First-principles data

Sn(NMe2)4 adsorbed on bare AlN(10-10), undissociated, 0.59 molecules/nm²; RPBE-D3//r2SCAN+rVV10 (remark: not checked against measurements; at best metastable, as a reacted form is lower in r2SCAN+rVV10); adsorption energy (negative if bound): -4.88 eV
Ru atom inserted into amorphous Si2N2O, average of the lowest-energy sites of the cells; HSE06 on r2SCAN geometries (remark: not checked against measurements; a learned potential made the glass; the guest binds to a flaw of the glass in some cells; inside a band); transition level above valence band (+3/+2): -0.49 eV
α-Al2O3 [R-3c], P on O's site; HSE06 (remark: not checked against measurements); zero phonon line (hole capture at charge -1): 4.38 eV; relaxation energy (hole capture at charge -1): 1.16 eV; mean phonon energy (hole capture at charge -1): 86 meV; lower bound on the Huang Rhys factor (hole capture at charge -1): 13.6; classical barrier to nonradiative capture (hole capture at charge -1): 2.23 eV; emission peak if radiative (hole capture at charge -1): 3.22 eV
bare W(110), reaction HfCp(OMe)3 → Hf(C5H5)(OMe)2* + OMe* (HfCp(OMe)3 = (cyclopentadienyl)trimethoxohafnium) at a full inhibitor layer of acetic acid (bound by AcOH → C2H3O2* + ½ H2; 7.4 per nm²), less one molecule per cell,, 1.48 nm² cell, gas at 10 Pa; transition-state theory on optB88-vdW//r2SCAN+rVV10 (remark: not checked against measurements; from a constrained structure, not a true saddle; the final products' energy is unknown; the inhibitors move aside, over an unknown barrier; with estimated vibrations); log10 of the net rate per site in s⁻¹, ignoring competing reactions (150 °C): -44.7; log10 of the net rate per site in s⁻¹, ignoring competing reactions (250 °C): -37.4; log10 of the net rate per site in s⁻¹, ignoring competing reactions (350 °C): -32.4
3C-SiC (F-43m) with Al on 6.25% of the Si sites (3.0×10²¹ cm⁻³), periodic array of neutral dopants, at the undoped r2SCAN lattice, no spin-orbit coupling; LAK on r2SCAN geometries (remark: not checked against measurements); number of free holes per dopant: 1
non-crystalline InGaZnO4 formed by cooling at 3 kelvin per picosecond, O atom (bonded to 1 Ga and 2 Zn; 1.73 Å from the defect) at interstitial H (charge +1; as a hydroxyl; nearest metals Ga at 2.3 Å, Zn at 2.4 Å, Zn at 2.5 Å, Ga at 2.6 Å and Zn at 3.2 Å); HSE06 on r2SCAN geometries (remark: such values missed their lab check; a learned potential made the glass); quadrupole coupling C_Q of ¹⁷O: 4.49 MHz
a-Si3N4 surface bearing 4.3 NH2 groups and 4.3 NH groups per nm², tricarbonyl(trimethylenemethane)ruthenium adsorbed, in-plane cell area 1.16 nm²; ωB97M-V//r2SCAN+rVV10 (remark: not checked against measurements; one patch of a glass that a learned potential made; the slab has a lower form); molecular adsorption energy (negative if bound): -0.72 eV
α-cristobalite SiO2(101) surface with 4.9 single silanol groups per nm², surface Si atom (bonded to 3 O, and to F of the adsorbate; 1.8 Å below the adsorbate-free surface's top heavy atom) beside reacted XeF2 (split into FHOXe (with OH from the slab, with no bond to the surface) and F (on Si)), θ = 0.61 nm⁻²; HSE06 ΔSCF on r2SCAN+rVV10 geometries (remark: its lab check passed, but had no case like this; other products may be lower); core-level Si 2p3/2 binding energy (from the vacuum level of the adsorbate-free surface, calibrated to one measured line): 109.15 eV; core-level Si 2p3/2 binding-energy shift (relative to the substrate's own line): 0.46 eV